Calculated properties

| Crystal | Symmetry | Functional | Result |
|---|---|---|---|
| MnCuTeO₆ | No. 102 | r2SCAN+U | Cu phonon band center 230 cm⁻¹; Mn phonon band center 309 cm⁻¹; Te phonon band center 237 cm⁻¹; O phonon band center 442 cm⁻¹ |
| LiMgPdSn-type CoFeMnSi | - | r2SCAN | Mn phonon band center 260 cm⁻¹; Fe phonon band center 240 cm⁻¹; Co phonon band center 235 cm⁻¹; Si phonon band center 315 cm⁻¹ |
| CoSrP₂O₇ | No. 14 | r2SCAN+U | Sr phonon band center 131 cm⁻¹; Co phonon band center 198 cm⁻¹; P phonon band center 642 cm⁻¹; O phonon band center 517 cm⁻¹ |
| Zn₄SeS₃ | No. 215 | r2SCAN | Zn phonon band center 149 cm⁻¹; Se phonon band center 170 cm⁻¹; S phonon band center 272 cm⁻¹ |
| In₂BaAs₂ | No. 10 | r2SCAN+rVV10 | Ba phonon band center 84 cm⁻¹; In phonon band center 112 cm⁻¹; As phonon band center 150 cm⁻¹ |
| Ga₂Ag₂Te₃Se | No. 5 | r2SCAN+rVV10 | Ag phonon band center 79 cm⁻¹; Ga phonon band center 164 cm⁻¹; Te phonon band center 114 cm⁻¹; Se phonon band center 150 cm⁻¹ |
| AlInO₂ | No. 166 | r2SCAN | mean phonon frequency 377 cm⁻¹; Debye temperature θ_D from the average phonon frequency 722 K; largest phonon DOS gap 0 cm⁻¹; ZPE 70.0 meV atom⁻¹; c_v at 298 K 0.428 J g⁻¹ K⁻¹ |
| IrScCaO₆ | No. 163 | r2SCAN | mean phonon frequency 353 cm⁻¹; Debye temperature θ_D from the average phonon frequency 676 K; largest phonon DOS gap 74 cm⁻¹; ZPE 65.6 meV atom⁻¹; c_v at 298 K 0.462 J g⁻¹ K⁻¹ |